3C-SiC (F-43m), Mo on Si's site, net spin 0 μB at charge +2 and 1 μB at charge +1; r2SCAN + one-dimensional multiphonon theory with HSE06 coupling (remark: from an extrapolated curve; other routes probably dominate; such values missed their lab check badly, and real capture can be far faster); direct multiphonon capture cross-section at 300 K (electron capture at charge +2) 1.1e-23 cm²
a shorted capacitor of polar (Pca21) Hf0.5Zr0.5O2 (001) between RuAl(110) electrodes, 8 cation planes thick, ordered alloy, CsCl-type RuAl strained to fit the film, abrupt single-domain model, polarization counted from cubic fluorite, with 1/2 O removed and 1/2 F added for each outermost cation at its top interface, polarized away from the top interface; r2SCAN+rVV10 (remark: not checked against measurements); out-of-plane electric field in the film (negative if it opposes the polarization) 0.9 MV/cm
scission of surface-bound Rh(CH$_2$CHCH$_2$)(CO) into surface-bound Rh(CO) and CH$_2$CHCH$_2$ on Rh(100); harmonic transition-state theory on optB88-vdW//rev-vdW-DF2 (remark: the same calculation in rev-vdW-DF2 missed its lab check on barriers); log10 of the forward rate constant in s⁻¹ (200 °C) 11.0; log10 of the forward rate constant in s⁻¹ (300 °C) 11.3; log10 of the forward rate constant in s⁻¹ (400 °C) 11.5; log10 of the backward rate constant in s⁻¹ (300 °C, per site at unit coverages) 11.5
amorphous InGaZnO$_4$ with 6.9 OH/nm², band of the Al-O stretch of O bonded to Al and two Zn (mixed with the skeletal bend at Zn bonded to four O; one mode per cell) at the reacting site before the step O-AlCl2* + H2O → O-AlCl(OH)* + HCl (earlier: AlCl3 monomer binds at O-H and loses Cl as HCl), slab model with a cell area of 1.2 nm²; rev-vdW-DF2 (remark: not checked against measurements; one small patch, and a learned potential made the glass); infrared intensity (per cell, field normal to the surface) 51 km/mol
rearranged amorphous Si$_3$N$_4$ with F and NH, one impact of a neutral 25 eV Br atom, θ$_i$ = 0°, b = 1.77 Å from H at +0.7 Å and 1.30 Å from N at 0 Å relative to the top, T$_{slab}$ = 0 K, depth positive below the host's top atom and negative above; r2SCAN molecular dynamics (remark: one trajectory, not a mean; a learned potential made the glass); distance from the projectile to its nearest atom (at 1.2 fs) 3.19 Å; distance from the projectile to its nearest atom (at 9.2 fs) 2.68 Å; distance from the projectile to its nearest atom (at 17.3 fs) 2.32 Å; distance from the projectile to its nearest atom (at 25.4 fs) 1.97 Å; distance from the projectile to its nearest atom (at 35.1 fs) 1.91 Å; distance from the projectile to its nearest atom (at 46 fs) 1.78 Å
bare tetragonal SrTiO3(001), SrO-ended, ordered monolayer of the thiol C10H5F17S (R-SH → RS* + H*, R = 1H,1H,2H,2H-perfluorodecyl, H* on a surface anion), 2.2 molecules per square nanometre, with 2 in the computational cell; BEEF-vdW on rev-vdW-DF2 geometries (remark: not checked against measurements); reaction energy per molecule (from the uncoated surface and the gas, negative if favourable) -2.19 eV
cubic ordered In$_{0.25}$Al$_{0.75}$P (No. 215), platinum dopant on an aluminum site ($\mathrm{Pt_{Al}}$), alloy with ordered site occupancies; r2SCAN (remark: the spin is unsure); unpaired electrons (charge +2) 1; unpaired electrons (charge +1) 0.0; unpaired electrons (charge 0) 1; unpaired electrons (charge -2) 1; local moment on the Pt atom (charge +2, in its PAW sphere) 0.22 μB; local moment on the Pt atom (charge 0, in its PAW sphere) 0.29 μB
second intermediate in the aqueous cleavage of the Ge-N bond of Ge(OH)3-NHGeH3 (a cluster model of germanium oxynitride) by H2O2 (keeping its O-O bond), 3 further explicit waters, etchant at 1 mol/L, associative path; at this point: adduct; B3LYP-D4/C-PCM; Ge-N distance (bond to the leaving group) 2.022 Å
amorphous 1:2:1 indium-gallium-zinc oxide, Ga atom (bonded to 5 O; 3.35 Å from the defect) at an O vacancy holding two H (charge 0; as two H on metals; the missing O was bonded to 2 In, 1 Ga and 1 Zn; nearest metals Zn at 2.1 Å, In at 2.2 Å, Ga at 2.3 Å, In at 2.4 Å and In at 3.3 Å); HSE06 on r2SCAN geometries (remark: such values missed their lab check; a learned potential made the glass); quadrupole coupling C_Q of ⁷¹Ga -20.1 MHz
Ge(111):H (1 H per top Ge), etch step (*Ge)3Ge(CH3) + H2O(g) → (*Ge)2Ge(CH3)(OH) + *GeH (H2O breaking the Ge-Ge back bond), lateral cell size: 1.25 nm²; r2SCAN+rVV10 (remark: not checked against measurements); adsorption energy before reaction (negative if bound) -0.13 eV; reaction energy (from the separated reactants to the product) 0.96 eV
Hf(CH3)(NH3)Cp2 adsorbed on Hf/N-terminated HfN(100); rev-vdW-DF2 (remark: this method missed its lab check); formation energy (against Hf(s), CH4(g), NH3(g) and H2(g)) 9.33 eV
rutile GeO2 (P42/mnm), Ag on Ge's site, net spin 1 μB at charge 0 and 2 μB at charge -1; r2SCAN (remark: such values missed their lab check); emission width at 0 K (electron capture at charge 0) 0.61 eV